{"compound": "tetragonal CuGa₂AsS₂", "space_group": "I4̄m2", "method": "PET-MAD corrected by r²SCAN, by classical dynamics", "remark": "an upper limit", "logarithm of the copper tracer diffusion coefficient D* (or its upper limit) in the pristine crystal at 600 K [log₁₀ of cm²/s]": -8.19, "log10 partial ionic conductivity of copper at 600 K with no defects introduced (DFT-corrected force-field MD, value or upper bound) [S/cm]": -3.79}